A neutral Ga interstitial in SrAg3Ga (I4mm) (25-atom cell) was studied in DFT (r2SCAN), where its density of states within about 0.4 eV of the Fermi level equals 0.389 states/eV per atom.
Within hybrid DFT (HSE06), the (001) facet of AuCu2 (I41/amd) (17.2 Å thin film) is found to have a theoretical band gap of 0.00 eV.
Within DFT (PBEsol), substitutional indium on the bismuth site in BiPt2Te3 (P-3m1) (1 of 6 replaced) is found to have a substitution energy of -0.19 eV.
Within rVV10, a two-dimensional crystal of LaSTe2 (Cmcm) (1-layer-thick film) (remark: doubtful) is found to have a work function of 4.98 eV.